First-principles data

compound; space group; system; method; remark; surface energy [J/m^2]
Sc4HfN4; R-3m, #166; (10-11) face, 11.0 Å slab; MACE-MPA-0 (machine-learned potential); -; 2.1
Ag8Al3; C2/m, #12; (001) face, 10.1 Å slab; r2SCAN+D3(BJ)-ATM+SOC; doubtful: it includes the strain energy of another functional's geometry; 1.4
WRhPtNi; I-4m2; (100) surface, 3.8 Å film; DFT (r2SCAN); -; 2.7
YScAg4; P4/mmm, #123; (101) face, 10.0 Å slab; DFT (LDA); doubtful: it includes the strain energy of another functional's geometry; 1.7
TaCo; Cmcm, #63; (010) face, 8.3 Å slab; EAM (force field); -; 2.2
V4Mo4Cr; I4/mmm, #139; (110) face, 19.2 Å slab; hybrid DFT (HSE06); doubtful: it includes the strain energy of another functional's geometry; 2.9
PtAg3; R-3m, #166; (11-20) face, 7.0 Å slab; WC; doubtful: it includes the strain energy of another functional's geometry; 1.6
YB2C; Pbam, #55; (100) face, 13.4 Å slab; DFT (r2SCAN); -; 2.5
RhAs; Pnma, #62; (100) face, 5.6 Å slab; SevenNet-l3i5 (machine-learned potential); -; 1.1
RbCaCl3; P4/mbm; (101) surface, 8.7 Å film; hybrid DFT (HSE06); -; 0.3
BaPtZn; P-6m2; (11-20) surface, 8.8 Å film; MACE-MPA-0 (machine-learned potential); -; 0.6
Ru2Si; Pnma, #62; (010) face, 8.0 Å slab; r2SCAN+D3(BJ); -; 2.8